Zn3NiO4 (space group Cmmm); LDA (remark: not the ground state); highest spin moment of any atom 1.491 μB
CsLiMnTe2 (space group I-4m2, tetragonal); TASK (remark: not the ground state); highest spin moment of any atom 4.530 μB
ilmenite-type O3SnZn, Re at the Zn position (Re_Zn), 1 in 8; revPBE0 (remark: doubtful: differences from other cells or methods may come from unequal k-meshes, smearings or other settings); highest spin moment of any atom 1.837 μB
VMoO5 (space group P4/n), Cr substituting for V, 1 in 4; r2SCAN+rVV10 (remark: doubtful: the run may have ended in a false, metastable or unconverged electronic or spin state); highest spin moment of any atom 1.634 μB
CsMo2O8V (space group P-3m1, trigonal), (10-10) face, 9.8 Å film; LDA; highest spin moment of any atom 1.165 μB
AlLa2O6Ru (space group R-3, rhombohedral), (11-20) face, 8.3 Å film; r2SCAN+D3(BJ)-ATM; highest spin moment of any atom 0.655 μB
CrLaO8P2 (space group P-3, trigonal); mTASK; highest spin moment of any atom 3.073 μB
F6LiOs (space group R-3, rhombohedral); PBEsol; highest spin moment of any atom 1.585 μB
Ba4P2Pd (space group I-42d, tetragonal), Co at the Pd position (Co_Pd), 1 in 4; PBEsol; highest spin moment of any atom 1.324 μB
CaCoSb2, slab cut parallel to the (101) plane, about 8 Å thick (on the ordered crystal's own axes); PBEsol (remark: doubtful); highest spin moment of any atom 0.000 μB
CsF6GaSn (space group P1, triclinic), neutral F vacancy (V_F) (site 1 of 6), 27-atom cell; r2SCAN (remark: doubtful: differences from other cells or methods may come from unequal k-meshes, smearings or other settings); highest spin moment of any atom 0.239 μB
Br6Cs2Mn (space group Fm-3m, cubic); PBEsol; highest spin moment of any atom 2.957 μB
Cl5NiRb2 (space group I4mm, tetragonal), (100) face, 14.1 Å film; HSE06; highest spin moment of any atom 0.973 μB
O8U3 (space group P-31m, trigonal); vdW-DF-cx+U+SOC; highest spin moment of any atom 0.585 μB; maximum absolute site-resolved orbital moment m_orb 1.443 μB
YMnC2 (space group P63/mmc), (11-20) surface, 6.7 Å film; HSE06 (remark: doubtful: the result may have an error that comes from the set-up or the analysis); highest spin moment of any atom 3.134 μB
LiCrSe2 (space group P-3m1), (10-10) surface, 9.5 Å film; r2SCAN+rVV10; highest spin moment of any atom 3.070 μB